Calculated properties

* Ac2 Br2 Cd1 N2 (space group C2/m): r²SCAN+rVV10 shifted to the HSE06 gap direct-transition absorption onset at α = 1 × 10⁴ cm⁻¹ 3.77 eV, theoretical onset–gap separation (E_onset − E_gap) 0.29 eV, direct-transition absorption onset at α = 10 × 10⁴ cm⁻¹ 3.99 eV, absorption coefficient at 589 nm from direct transitions 0.00 per μm, ideal solar cell efficiency η (thickness L = 0.5 μm, direct absorption) 0.3 %
* sillimanite (Al2SiO5) (space group Pnma): r2SCAN meta-GGA electron effective mass along b 0.41 m0, m_e* along a 0.44 m0, electron effective mass along [001] 0.45 m0